DFT results

At the rev-vdW-DF2 level, the (100) face of SrAu₂Al₂ [I4/mmm] (film 6.5 angstroms in thickness) (remark: doubtful: it includes the strain energy of another functional's geometry) shows a surface energy of 1.15 J/m².
According to r2SCAN meta-GGA, the (001) face of ZrIn₂ [I4₁/amd] (film 13.6 angstroms in thickness) has a surface energy of 1.11 J/m².
According to DFT (PBEsol), the (110) face of HfCu₂In [Fm3̄m] (film 8.9 angstroms in thickness) has a surface energy of 1.66 J/m².
At the r²SCAN+rVV10 level, the (0001) face of Cu₃In₂ [P3̄m1] (film 5.4 angstroms in thickness) shows a surface energy of 1.08 J/m².
At the DFT (PBEsol) level, the (100) face of USbTe [P4/nmm] (film 8.5 angstroms in thickness) shows a surface energy of 0.97 J/m².
According to r2SCAN meta-GGA, the (0001) face of Mg₄Pt₃ [R3̄m] (film 21.2 angstroms in thickness) has a surface energy of 0.98 J/m².
According to DFT (PBEsol), the (110) face of MoPt₂SiGe₂ [Pmc2₁] (film 9.9 angstroms in thickness) has a surface energy of 1.90 J/m².
At the r2SCAN meta-GGA level, the (100) face of KMnSb [P4/nmm] (film 9.1 angstroms in thickness) (remark: not the ground state; doubtful: it includes the strain energy of another functional's geometry) shows a surface energy of 0.54 J/m².
According to PET-OMat-S (machine-learned potential), the (110) face of TaW₂Mo [F4̄3m] (film 4.5 angstroms in thickness) has a surface energy of 2.82 J/m².
At the DFT-LDA level, the (010) face of PtPdSi₂ [P2₁/m] (film 5.3 angstroms in thickness) (remark: doubtful: it includes the strain energy of another functional's geometry) shows a surface energy of 1.84 J/m².
According to mBEEF, the (010) face of ordered In₀.₅Al₀.₅S [Ima2] (film 18.0 angstroms in thickness) (remark: doubtful: it includes the strain energy of another functional's geometry) has a surface energy of 0.34 J/m².
At the PBEsol+D3 level, the (100) face of BeZn₂Te₃ [Imm2] (film 10.4 angstroms in thickness) (remark: doubtful: it includes the strain energy of another functional's geometry) shows a surface energy of 0.60 J/m².